DFT results

| formula | symmetry | case | method | remark | result |
|---|---|---|---|---|---|
| Al3V | I4/mmm | 0.2 at.% excess V, D022 structure | PBEsol + transition-state theory with r²SCAN vibrations | the same calculation in r2SCAN missed its lab check on diffusion in compounds; a lower path may exist | local Arrhenius slope −kB ∂ln D/∂(1/T) at 300 °C for net-transport, non-tracer D of V along c 2.50 eV; log₁₀(Dc / cm² s⁻¹) for net V transport at 100 °C (non-tracer) -37.2; log₁₀(Dc / cm² s⁻¹) for net V transport at 300 °C (non-tracer) -25.4; log₁₀(Dc / cm² s⁻¹) for net V transport at 400 °C (non-tracer) -22.1 |
| hexagonal VSi2 (vanadium disilicide) | P6_222 | Si-rich by 0.2 at.% | PBEsol + transition-state theory with r²SCAN vibrations | the same calculation in r2SCAN missed its lab check on diffusion in compounds; leaves out a mechanism that could be faster; a lower path may exist | Ea of V net-transport diffusivity (not tracer) at 300 °C, ⊥ c 4.55 eV; log10 of the mass-transport (not tracer) diffusion coefficient of V in cm²/s at 100 °C in the basal plane -65.2; log10 of the mass-transport (not tracer) diffusion coefficient of V in cm²/s at 300 °C in the basal plane -43.7; log10 of the mass-transport (not tracer) diffusion coefficient of V in cm²/s at 400 °C in the basal plane -37.7 |